crystal  theory  remark  E_segr vs the same defect in bulk NiSi (<0 = bound) [eV]
migration of B interstitials along the (101) twin boundary in NiSi with the MnP structure  PBEsol  not checked against measurements  -2.13